Computed values

- Pb3Zn2S2Te3 (#44): PET-MAD-S 1.6 (machine-learned potential) (remark: without LO-TO splitting) top zone-centre optical mode 242 cm^-1
- LiSnCl3 (Pm): SevenNet-l3i5 (machine-learned potential) (remark: without LO-TO splitting) top zone-centre optical mode 323 cm^-1